compound  space group  system  theory  remark  result  experiment
In₃Al₂PSb₄  R3m  -  r2SCAN meta-GGA  -  lattice constant a 4.436 Å; lattice constant c 54.30 Å; density 4.933 g/cm³; mean distance to the nearest neighbour 2.645 Å  -
HfZrSnS6  R3  -  PET-OMAD-S+D3(BJ) (machine-learned potential)  -  volume 20.8 Å³ per atom  -
Ag2ICl  P4/mmm  -  GFN1-xTB (tight binding)  -  volume 25.7 Å³ per atom  -
hexagonal GeSb₄Te₇  P-3m1  +0.8% uniaxial deformation along [1-100]  HSE06 hybrid DFT  -  calculated band gap 0.51 eV  GeSb4Te7 (amorphous): optical gap = 0.5 eV (film, optical transmission)
Mg₃GaN₃  P4/mmm  -  SevenNet-0 (machine-learned potential)  -  volume 11.9 Å³ per atom  -
SrHfP₂O₈  C2/m  -  MACE-MPA-0 (machine-learned potential)  -  volume 14.5 Å³ per atom  -
ordered In₀.₅Al₀.₅O  Cm  -  GW (G0W0@r²SCAN)  -  calculated smallest direct gap 1.625 eV  -
Be₂Si₂P₃Bi  C2  -  WC  doubtful: it includes the strain energy of another functional's geometry  formation energy -0.15 eV per atom  -
β-TiCu₃  -  -1.5% uniaxial deformation along [100]  r2SCAN meta-GGA  -  calculated band gap 0.00 eV  -
BiRhF₆  R-3  -  DFT (PBEsol)  doubtful  lattice constant a 5.263 Å  -
Sc₂GaN₃  I4/mmm  +1% biaxial strain parallel to (001)  DFT (PBEsol)  -  energy relative to the unstrained cell 2.277 meV/atom; mean in-plane stress, positive in tension 3.608 GPa  -
ordered MgSe₀.₅S₀.₅  P-4m2  (4+4) SL  DFT (PBEsol)  -  mean lattice thermal conductivity at 300 K 9.847 W/(m K); lattice thermal conductivity across the c axis at 300 K 11.65 W/(m K); lattice thermal conductivity along the c axis at 300 K 6.241 W/(m K); mean lattice thermal conductivity at 300 K with a single isotope of each element 10.30 W/(m K)  -
chalcopyrite CuGaSe₂  I-42d  -  r2SCAN meta-GGA  -  lattice constant a 5.610 Å; lattice constant c 11.10 Å; density 5.536 g/cm³; mean distance to the nearest neighbour 2.415 Å; mean distance from Cu to its 4 nearest neighbours 2.409 Å  a = 5.618, c = 11.01 Å (chalcopyrite, 298 K), density = 5.56 g/cm³ (chalcopyrite)
Ti₂N  Cmcm  -  HSE06 hybrid DFT  -  density of states within about 0.2 eV of the Fermi level 0.322 states/eV per atom  -
Te₄As₃PI₄  P3m1  +0.8% uniaxial deformation along [1-100]  r²SCAN+D3(BJ)  -  lowest optical phonon at the zone centre (negative if imaginary) 58.20 cm⁻¹  -
Sc₄Al₃  P6/mmm  -  optB88-vdW  -  volume 20.1 Å³ per atom  -
CdAsO₂Cl  P2₁/m  -  r²SCAN+D4  -  volume 16.7 Å³ per atom  -
GaSi₃C₃N  Pm  -  r2SCAN meta-GGA  -  volume 10.5 Å³ per atom  -
MgTi5  P-6m2  -  HSE03  without LO-TO splitting  highest zone-center phonon 282 cm⁻¹  -
Y₂SiMoO₈  I-4  -1.2% biaxial strain parallel to (001)  r²SCAN+D3(BJ)-ATM  -  volume 11.4 Å³ per atom  -
Ti₃IrRh₂  P4/mmm  -  DFT-LDA  -  calculated band gap 0.00 eV  -
TiIn  Pmma  -  r2SCAN meta-GGA  -  mean Fermi velocity 2.547 10⁵ m/s; shear modulus (Hill average) 49.49 GPa; Young's modulus (Hill average) 127.8 GPa; Poisson's ratio (Hill average) 0.291; longitudinal speed of sound in a polycrystal 4.879 km/s; transverse speed of sound in a polycrystal 2.650 km/s  -
Pd₂Ga₃  P-3m1  keeping the Pd₂Al₃ lattice  MACE-MPA-0 (machine-learned potential)  without LO-TO splitting  highest zone-center phonon 223 cm⁻¹  -
Rb₂AgIrCl₆  P-3m1  -  HSE06 hybrid DFT  -  formation energy -1.27 eV per atom  -